[PBEsol] monoclinic ordered FeGe2Se0.5Te2.5 (space group C2/m, #12): formation energy from the elements = 0.03 eV per atom